r2SCAN meta-GGA gives the (010) face of CuNi3 in C2/m, no. 12 (3.7 Å thick) a magnetic moment of 0.59 μB/atom.
r2SCAN meta-GGA predicts that the (110) face of Ni5Fe4Mn in P4/m, no. 83 (7.8 Å thick) has a magnetic moment of 1.96 μB/atom.
DFT-LDA gives NiFeBaP2O8 in R3, no. 146 a magnetic moment of 0.46 μB/atom.
DFT (PBEsol) gives the (110) face of orthorhombic barium vanadium sulfide (17.2 Å thick) a magnetic moment of 0.09 μB/atom.
HISS predicts that the (100) surface of Fe7Si in I4/mmm (7.9 Å film) has a magnetic moment of 2.44 μB/atom.
DFT (PBEsol) gives Ni7Pt2Co2 in C2/m, no. 12 a magnetic moment of 0.78 μB/atom.
DFT (PBEsol) predicts that the (110) face of NbVO4 in C2/m, no. 12 (7.3 Å thick) has a magnetic moment of 0.33 μB/atom.
HSE06 hybrid DFT gives the (100) surface of YFe4Si2 in P42/mnm (3.5 Å film) a magnetic moment of 1.60 μB/atom.
DFT (PBEsol) gives Ru3Co3Rh2 in Pmm2 a magnetic moment of 0.45 μB/atom.
DFT-LDA gives the (10-10) face of CoZrC in P-62m, no. 189 (20.6 Å thick) a magnetic moment of 0.12 μB/atom.
HSE06 hybrid DFT gives GaCrS3 in Cmc21, no. 36 a magnetic moment of 0.60 μB/atom.
DFT (PBEsol) predicts that MgFe3O5 in Cmcm (remark: not the ground state) has a magnetic moment of 1.11 μB/atom.